DFT results

CrGa2InS6 in C2/c by r2SCAN → bulk modulus 77 GPa
Nd2(HPO3)3·H2O in P21/c by r2SCAN → bulk modulus 56 GPa
C8H11NO3S2 in P-1 by r²SCAN+rVV10 → bulk modulus 11 GPa
CaSr2SbN in P4/mmm by r²SCAN+rVV10 → bulk modulus 55 GPa